First-principles data

Within r²SCAN+rVV10, a surface O atom (bonded to 5 Al; 2.2 Å below the adsorbate-free surface's top heavy atom; one of 2 alike) beside reacted SiF2 (split into Si (on O) and 2 × F (on Al)) on pristine (0001) facet of α-phase Al2O3 (at a coverage of 0.73/nm²) (remark: other products may be lower) is found to have a minimum O–Al bond length of 1.86 Å and a maximum O–Al bond length of 2.12 Å.